DFT results

Si: the Si(001) surface with 2 Sn and 1 H added, structure 5a5961; our DFT code (PBEsol); E − E$_{initial}$: 0.34 eV
Ca2 I1 P1 (space group R$\bar{3}$m); r²SCAN+rVV10; magnetic moment: 0.0 Bohr magnetons per atom
α-Ta$_{5}$Si$_{3}$ (100) surface (space group I4/mcm); r²SCAN+rVV10; surface formation energy: 3.1 J/m2
Si5O9Br2 (space group R3m); HSE; computed minimum direct band gap: 6.52 eV
crystal of WSe$_{2}$ grown at anion share 0.3 and a temperature of 600 °C, with niobium doping of 10^17.1 per cm³; VASP (PBEsol with hybrid band edges) (remark: an upper limit); log10(compensating charge concentration [cm^-3]): 12
Ir1 Na1 S2 (space group R$\bar{3}$m), H$_{\mathrm{i}}$; r²SCAN, against HSE06's band edges; donor energy level below the bottom of the conduction band: 1.01 eV; E$_{A}$ − E$_{V}$: 1.15 eV; depth of the defect's deepest level from the nearer band edge: 1.01 eV
Ni1 O4 Pd1 (space group P2/c); r²SCAN; average volume per atom: 11 Å³/atom
Ag1 Ir1 La1 Sn2 (space group P4/nmm); r²SCAN; magnetic moment: 0.0 Bohr magnetons per atom